Crystal  Symmetry  System  Method  Remark  Result
perovskite BaTiO3 with 3 Ca for Ba in 8 formula units  -  one quasi-random cell, stress-free, space group Pmm2, pseudocubic axes a ≤ b ≤ c  PBEsol on r2SCAN+rVV10 geometries  not checked against measurements  average Born effective charge of Ca along the a axis 2.56 e; ⟨Z*_bb⟩ of Ca 2.55 e; Born effective charge along c averaged over all Ca ions 2.59 e; average Born effective charge of Ba along the a axis 2.71 e; ⟨Z*_bb⟩ of Ba 2.73 e; Born effective charge along c averaged over all Ba ions 2.89 e
Ru(0001), with a quarter layer of O in hcp hollows (2×2)  -  C atom (bonded to 2 H, N and C; C-N 1.41 Å, C-C 1.51 Å) of intact adsorbed NEt3, coverage 0.99 per nm²  PBEsol ΔSCF on r2SCAN+rVV10 geometries  its lab check passed, but had no case like this  C 1s XPS peak position on a Fermi-referenced binding-energy scale calibrated with one measured line 285.14 eV
amorphous In-Ga-Zn oxide (In:Ga:Zn = 2:1:1)  -  O atom (bonded to 3 In; 3.59 Å from the defect) at an O vacancy (charge 0; the missing O was bonded to 3 In and 1 Zn; nearest metals Zn at 1.8 Å, In at 1.9 Å, In at 2.1 Å, In at 2.2 Å and In at 3.6 Å)  DFT-r2SCAN  such values missed their lab check; a learned potential made the glass; includes a lasting rearrangement of the glass  ¹⁷O quadrupole coupling C_Q (eQV_zz/h) 3.69 MHz; η_Q 0.55
wurtzite GaN co-doped with Zn (4.17% of cation sites) and Ge (4.17% of cation sites)  -  zero stress, one Ga44Zn2Ge2N48 special quasirandom structure (SQS)  r2SCAN+rVV10  -  Ga effective coordination number 4.0; average length of bonds to Ga 1.943 angstrom; Zn effective coordination number 4.0; average length of bonds to Zn 2.016 angstrom; Ge effective coordination number 4.0; average length of bonds to Ge 1.878 angstrom
the gas-phase dissociative electron attachment e⁻ + SnMe(OMe)3 → SnMe(OMe)2 + OCH3⁻  -  -  r2SCAN-D4//ωB97X-D3(BJ)  not checked against measurements  thermodynamic threshold energy at 0 K 1.58 eV
bare W(110)  -  Cl atom (bonded to 3 W of the surface; one of 3 alike) of reacted MoCl5 (split into Cl2Mo (on W) and 3 × Cl (on W)), coverage 0.88 per nm²  RPBE ΔSCF on r2SCAN+rVV10 geometries  not checked against measurements; other products may be lower  chemical shift of the chlorine 2p3/2 binding energy relative to chlorine bonded to hydrogen in HCl vapour, corrected by adding the work function of the adsorbate-free surface -3.21 eV
diffusion of subsurface B toward the Al/Ni-terminated NiAl(110) surface  -  1.4 × 10¹⁴ B atoms/cm², migration from the most favorable site 2.15–4.3 Å deep to the most favorable one no deeper than 2.15 Å  RPBE + harmonic transition-state theory on rescaled rev-vdW-DF2 geometries and vibrations  not checked against measurements; a whole plane shifted sideways, so it may depend on the slab's size  log₁₀ rate constant (s⁻¹) at 200 °C 12.1; log₁₀ rate constant (s⁻¹) at 300 °C 12.3; log₁₀ rate constant (s⁻¹) at 400 °C 12.4
a-Si3N4 with an areal density of 4.3 per nm² for NH2 and 4.3 per nm² for NH  -  reaction N-H* + SiMe2(nOct)(NMe2) → N-SiMe2(nOct)* + HNMe2 (SiMe2(nOct)(NMe2) = (dimethylamino)dimethyl(octyl)silane), surface cell area 2.33 nm², p = 10 Pa  transition-state theory on ωB97M-V//r2SCAN+rVV10  r2SCAN+rVV10 missed its lab check on sticking probabilities; its edge-sharing tetrahedra may be unusually reactive; one patch of a glass that a learned potential made; the slab has a lower form  lg(r_net / s⁻¹) per site, competing pathways excluded, T = 150 °C -9.9; lg(r_net / s⁻¹) per site, competing pathways excluded, T = 250 °C -9.0; lg(r_net / s⁻¹) per site, competing pathways excluded, T = 350 °C -8.4; lg(r_net / s⁻¹) per site, competing pathways excluded, T = 450 °C -7.9
amorphous 1:4:1 indium-gallium-zinc oxide  -  In atom (neighbours O at 2.00, 2.06, 2.07, 2.19 and 2.64 Å; nearest metal Ga at 3.27 Å; 4.62 Å from the defect) at an O vacancy holding two H (charge +1; as H2; the missing O was bonded to 1 In and 2 Ga; nearest metals Ga at 2.1 Å, In at 2.5 Å, Ga at 2.6 Å, Ga at 2.9 Å and Ga at 3.4 Å)  HSE06 on r2SCAN geometries  a learned potential made the glass; this form is never the stable one in HSE06  s-projected atomic spin population (PAW sphere) 0.003 electrons; p component of the local spin magnetization in the PAW sphere 0.001 electrons; net spin of d character in the atom's projector augmented-wave sphere 0.000 electrons
surface step Mo(CH2CHCHCH2)2* + O* → Mo(CH2CHCHCH2)* + CH2CHCH(CH2)O* on the (110) face of molybdenum  -  -  harmonic transition-state theory on rev-vdW-DF2  this method missed its lab check on barriers; a lower path, on which other bonds change too, may exist; the barrier may be too low, as DFT didn't follow the whole path; the barrier may be far too high, as the path may not begin at the reactant's lowest pose  log₁₀(k_1/s⁻¹), forward step, per site with θ = 1 for each adsorbed reactant, T = 200 °C -18.2; log₁₀(k_1/s⁻¹), forward step, per site with θ = 1 for each adsorbed reactant, T = 300 °C -12.6; log₁₀(k_1/s⁻¹), forward step, per site with θ = 1 for each adsorbed reactant, T = 400 °C -8.7; log10 k_b (s⁻¹ per site, unit coverages) at 300 °C 4.0
O interstitial defect in amorphous InGaZnO4  -  peroxide-type site, coordination in charge state 0: O_a (Ga 1.88 Å, Zn 1.98 Å), O_b (Zn 2.02 Å, In 2.45 Å)  DFT-HSE06  a learned potential made the glass; not checked against measurements, and a related check on crystals missed; a single hole may be bound too weakly; one site in one model; includes a lasting rearrangement of the glass  effective electron correlation energy (U) -0.66 eV
wurtzite Al0.67Sc0.33N doped with 16.7% B on the cation sites  -  film orientation (0001), biaxial strain 0%, one Al24Sc16B8N48 SQS, switching path: uniform, via layered hexagonal  DFT-r2SCAN  not checked against measurements  activation barrier for ferroelectric switching 235.4 meV per formula unit; energy offset of the reversed-polarization state from the starting state, without dopant migration 27.9 meV per formula unit
a-Si:H (10% H, H12Si108 cell)  -  reaction Si-H + H2 → Si-H + H2 of one molecule with one Si-H bond, at one representative 1.5 Å bond, attacked Si with bond lengths Si–H 1.50 Å and Si–Si 2.33, 2.35 and 2.48 Å, leaving H bonded to 1 Si  r2SCAN on r2SCAN+rVV10 geometries  the same calculation in r2SCAN+rVV10 missed its lab check on reaction energies; a learned potential made the glass; some cells of the glass have a lower form; an exchange, so it measures only a rearrangement of the glass  ΔE_rxn (vs. free molecule + empty glass, by-product removed to the gas phase, negative = favourable) 0.00 eV
AlMe2Cl adsorbed on 4H-SiC(0001), with one H on each top Si atom  -  intact molecule, surface coverage 1.02 nm^-2  RPA+rSE@PBEsol//r2SCAN+rVV10  not checked against measurements; counts from the monomer, though the vapour can be largely dimers  adsorption energy E_ads (negative = exothermic) -0.35 eV
silicon (100) surface in the 2×1 reconstruction with one hydrogen atom bonded to each dimer atom  -  S atom (in F4S, which has no bond to the surface; bonded to 4 F) of reacted SF6 (split into F4S (with no bond to the surface) and 2 × F (on Si)), adsorbate coverage of 0.85 per nm²  r2SCAN ΔSCF on r2SCAN+rVV10 geometries  its lab check passed, but had no case like this; other products may be lower; less sure, as electrons probably drifted into a level that the hole pulls down; a charge-transfer final state, so the main line may lie higher  S 2p3/2 binding energy (referenced to the vacuum level of the adsorbate-free surface, calibrated to one measured line) 174.04 eV
HF adsorbed on hydroxylated MgO(111), with 13.1 bridging OH per nm²  -  intact molecule, surface coverage 1.09 nm^-2  r2SCAN+rVV10  at best metastable, as a reacted form is lower in r2SCAN+rVV10  min. d(H···O), H-bond with the adsorbed molecule's F-H as the donor 1.39 angstrom; largest change in F-H bond length on adsorption 0.104 angstrom
pristine Co(0001)  -  surface Co atom (bonded to 9 Co, and to C of the adsorbate; level with the adsorbate-free surface's top heavy atom; one of 6 alike) beside reacted GaMe3 (split into CH3Ga (on Co) and 2 × CH3 (on Co)), adsorbate coverage of 1.19 per nm²  RPBE ΔSCF on r2SCAN+rVV10 geometries  its lab check passed, but had no case like this; other products may be lower; about the mean of a spin-split line  Co 2p3/2 BE shift from the substrate signal -0.14 eV
cyclo[CH(SiI3)CHCHCHCH](ad) → C5H5(ad) + SiI3(ad) reaction on the Si termination of TiSi(210) (unit cell with b < c < a)  -  -  harmonic transition-state theory on optB88-vdW//rev-vdW-DF2  the same calculation in rev-vdW-DF2 missed its lab check on barriers; close to its periodic image, so may depend on the cell's size  decadic logarithm of the forward rate coefficient in s⁻¹ at 200 °C 6.5; decadic logarithm of the forward rate coefficient in s⁻¹ at 300 °C 7.5; decadic logarithm of the forward rate coefficient in s⁻¹ at 400 °C 8.1; reactive sticking coefficient at 300 °C (log10) 0.0
gaseous RhCp(NH3)  -  name: ammine(cyclopentadienyl)rhodium  B2GP-PLYP-D3(BJ)//ωB97X-D3(BJ)  not checked against measurements; the ion is at best metastable; a dipole-bound anion wouldn't show in this basis  adiabatic EA with rearrangement of the anion 0.15 eV
gas-phase dissociation Si(allyl)(OMe)3⁺ (rearranged) → Si(allyl)(OMe)2⁺ (rearranged) + OCH3  -  -  ωB97M-V//ωB97X-D3(BJ)  not checked against measurements  dissociation energy (T = 0 K) 2.77 eV
Ir  Fm-3m  kink in the step along [011] on the (100) surface, unreconstructed, from the vicinal (11 -2 1) surface with kinks 8.1 Å apart and terraces 9.9 Å wide, for the Ir atom with 9 neighbours within 3.25 Å  DFT-PBEsol  -  displacement u_⊥ from the bulk lattice site (normal to the vicinal plane, positive outwards) 0.00 angstrom; mean signed deviation of bond lengths from their bulk values -0.7 %; centre of the occupied d band (ε_d − E_F) -3.15 eV
CaNiH3  Pm-3m  r2SCAN structure  DFT-HSE06  -  Sharvin conductance per unit area through the (001) plane 0.447 ×10¹⁵ S/m²; Sharvin conductance per unit area through the (110) plane 0.554 ×10¹⁵ S/m²; Sharvin conductance per unit area through the (111) plane 0.600 ×10¹⁵ S/m²
H interstitial in a stack of monoclinic HfO2(010) between two TiN(001) electrodes  -  interface 1, 3.1 Å on the electrode side, density per area 9.4×10¹³ cm⁻²  DFT-HSE06  one site in one model; only its sign was checked against measurements  electron Schottky barrier shift (positive if the effective work function rises) 0.02 eV
amorphous In-Ga-Zn oxide (In:Ga:Zn = 4:1:1)  -  Ga atom (bonded to 4 O; 3.24 Å from the defect) at interstitial H (charge +1; as a hydroxyl; nearest metals In at 2.6 Å, Zn at 2.6 Å, In at 2.7 Å, In at 2.8 Å and Ga at 3.2 Å)  HSE06 on r2SCAN geometries  such values missed their lab check; a learned potential made the glass  ⁷¹Ga C_Q -18.6 MHz